Simulation summary

Compound; Space group; System; experiment; Method; Remark; Result
baddeleyite-type hafnium oxide; -; niobium substituting for hafnium (Nb_Hf), 0 charge state, S = 1/2, symmetry close to C1; -; DD-PBE0 on HSE06 geometries; -; "spin population summed over all Hf atoms 0.04 electrons; spin population summed over all Nb atoms 0.77 electrons; spin population summed over all O atoms 0.19 electrons"
AbbA BaaB Ga2SeTe homobilayer of GaSe-type layers, sequence Te-Ga-Ga-Se / Se-Ga-Ga-Te from the bottom up; -; sites labeled bottom to top, uppercase for anions and lowercase for cations; -; DFT (LDA); not checked against measurements; "spacing of the atomic planes bounding the van der Waals gap 3.079 Å; interlayer shear frequency ωS in the rigid-layer model 12.7 1/cm; interlayer breathing mode frequency in the rigid-layer approximation 24.8 1/cm"
one Zr atom on free-standing single-layer 1T-PtSe2 with one Pt atom removed; -; -; -; HSE06+rVV10 on r²SCAN+rVV10 geometries; "not checked against measurements; may not be converged; the atom pulls one of the sheet's from its place; from below, a trap on the path costs more to leave; leaving the opening costs more"; "energy barrier for penetration through the sheet from above, measured from the landing site 6.27 eV; through-layer migration barrier for an atom landing on the lower face, relative to its landing site 0.72 eV"
hydroxylated m-ZrO2(001) with 7.5 bridging OH per nm²; -; reaction O-H* + SiH3(NiPr2) → O-SiH3* + HNiPr2 (first ligand exchange), computational cell spanning 1.07 nm^2; -; r²SCAN+rVV10; "other bonds change too; the saddle may be that of another motion"; "zero-point correction to the activation barrier (from an intermediate) -0.05 eV; ZPE contribution to the barrier height measured from the separated reactants 0.04 eV"
SiHI2* on N(CH3)2-precovered Si-terminated t-WSi2(112) (4.0 N(CH3)2 per nm²); -; periodic surface cell of 1.24 square nanometres; -; optB88-vdW//rev-vdW-DF2; the same calculation in rev-vdW-DF2 missed its lab check on clean surfaces; formation energy relative to HI(g), SiH4(g) and H2(g) -1.79 eV
non-crystalline Na2Si2O5; -; reaction Na-O + H2 → Na-H + H-O of one molecule with one Na-O bond, one representative site: d(Na–O) = 2.24 Å, attacked Na neighbors 5 O, leaving O neighbors 1 Si + 3 Na, ∠Na–O–X = 86°, 116°, 120° from this bond; -; PBE0-D3(BJ) on r²SCAN+rVV10 geometries; "the same calculation in r2SCAN+rVV10 missed its lab check on reaction energies; a learned potential made the glass; other bonds change too; the search is unsure in glasses with a metal; the attacked bond doesn't fully break; includes a lasting rearrangement of the glass"; ΔrE relative to the infinitely separated molecule and glass, negative if exoergic 1.37 eV
germanium; -; sulfur at a substitutional site (S_Ge), ground-state configuration in each charge state; Ge (Fd-3m): defect level below the conduction band = 0.3 eV (for S, donor (+/0), substitutional); DD-r²SCAN; -; "(0/1+) thermodynamic transition level above the valence band edge 0.44 eV; ∂(ε(+1/0) − E_VBM)/∂P -16 meV/GPa; d[EC − ε(+1/0)]/dP 65 meV/GPa"
Al(CH3CH(CH2)CH3)2(acac) adsorbed on Al-terminated NiAl(100); -; acac: acetylacetonate; -; rev-vdW-DF2; -; "minimum adsorbate–surface C–Al distance 2.20 Å; minimum adsorbate–surface O–Al distance 1.90 Å; Al–C bond distance in the adsorbate 1.99 Å; max. C-C bond length (adsorbate) 1.54 Å; d_max(Al-O) within the adsorbate 1.89 Å; d_max(C-O) within the adsorbate 1.47 Å"
In-Zn-O in the amorphous phase (In:Zn at. ratio 1:3); -; "Zn atom (with a share of the trapped electrons; neighbours O at 1.91, 2.03 and 2.17 Å; nearest metal Zn at 2.55 Å; 1.9 Å from the defect) at an O vacancy holding one H (charge -1; as H on metal; the missing O was bonded to 1 In and 3 Zn; nearest metals Zn at 1.9 Å, Zn at 2.1 Å, Zn at 2.1 Å, In at 2.2 Å and Zn at 3.1 Å)"; -; LAK ΔSCF on r²SCAN geometries; "not checked against measurements; a learned potential made the glass; it may ionize in a larger cell; metals trap two of the electrons, and in HSE06 such forms are almost never as stable as charge +1; without the cell's charged background, about 0.2 eV higher per unit of positive charge"; XPS chemical shift ΔEb of the Zn 2p level relative to its mean in the defect-free film -0.12 eV
hydroxylated (101) face of α-cristobalite SiO2 with 4.9 OH nm⁻² present as single silanols; -; band of the O-H stretch of hydrogen-bonded OH bonded to Si (one mode per cell) at the reacting site after the step O-HfCl3* + MeNH2 → O-HfCl2(NHMe)* + HCl (earlier: HfCl4 binds at O-H and loses Cl as HCl), slab model with a cell area of 1.6 nm²; -; DFT-PBEsol; "another conformer than in r2SCAN+rVV10; the product may have lower forms"; average length of the stretching bonds 1.023 Å
a-InGaZnO4 with 6.9 surface OH sites per nm²; -; band of the symmetric C-H stretch of CH3 bonded to C (2 modes per cell) at the reacting site before the step O-H* + O-SiH2(NEt2)* → (O)2SiH2* + HNEt2 (earlier: SiH2(NEt2)2 binds at O-H and loses NEt2 as HNEt2), slab model with a cell area of 1.2 nm²; -; r²SCAN+rVV10; "such values missed their lab check in r2SCAN+rVV10; one small patch, and a learned potential made the glass"; "intensity-weighted band centre (harmonic) 3017 1/cm; 0→1 transition wavenumber (Morse oscillator estimate) 2890 1/cm; harmonic wavenumber ν̃ of the deuterated analogue (D instead of H) 2167 1/cm"
zinc-blende ZnSe; F-43m; Se on Zn's site, charge 0; -; DFT-r2SCAN; such values missed their lab check, which had only other elements; "initial-state Se 3d core-level shift ΔEB with respect to the perfect crystal for the atom at 0.0 Å from the defect centre 0.95 eV; initial-state Se 3d core-level shift (CLS) in binding energy vs. pristine bulk, mean over 3 atoms 2.6 Å from the defect centre 0.38 eV; initial-state Se 3d core-level shift ΔEB with respect to the perfect crystal for the atom at 3.3 Å from the defect centre -0.89 eV; initial-state Zn 2p core-level shift (CLS) in binding energy vs. pristine bulk, mean over 3 atoms 3.5 Å from the defect centre 0.01 eV; initial-state Se 3d core-level shift (CLS) in binding energy vs. pristine bulk, mean over 3 atoms 4.0 Å from the defect centre 0.05 eV; initial-state Zn 2p core-level shift (CLS) in binding energy vs. pristine bulk, mean over 5 atoms 4.2 Å from the defect centre 0.10 eV"
clean Ta(110) single-crystal surface; -; ordered monolayer of the carboxylic acid C7H5F9O2 (R-COOH → RCOO* + ½ H2, R = 1H,1H,2H,2H-perfluorohexyl), 1-molecule cell, 2.61 molecules/nm²; -; optB88-vdW on rev-vdW-DF2 geometries; "not checked against measurements; a carboxylate has bent over, and binds through its carbon too"; monolayer formation energy per molecule from the uncoated substrate and the vapor (negative values favorable) -4.10 eV
uncovered (111) face of rhodium; -; "band of the antisymmetric Rh-C stretch of C bonded to O and three Rh (mixed with the skeletal bend at C bonded to O and three Rh; one mode per cell) at the reacting site after the step Ni(CO)4 → Ni(CO)3* + CO*, slab model with a cell area of 1.0 nm²"; -; r²SCAN+rVV10; "not checked against measurements; the product may have lower forms"; IR intensity per cell with the field normal to the surface 0.0 km/mol
HI on the Al/Cu-terminated η2-CuAl(001) surface, with a the longest and b the shortest cell axis; -; -; -; optB88-vdW//rev-vdW-DF2; "the same calculation in rev-vdW-DF2 missed its lab check; some starts fell apart, so it may be short-lived"; adsorption energy ΔE_ads (exothermic negative) -0.42 eV
antiferrodistortive strontium titanate; -; vanadium substituting for titanium, M_tot = 1 μ_B at q = 0, M_tot = 2 μ_B at q = -1; -; DFT-r2SCAN; "depends on the cell's size; may include a distortion of the host itself"; "generalised configuration coordinate offset ΔQ between the 0 and -1 charge states 3.54 amu^½ Å; max. atomic displacement, 0/-1 0.16 Å"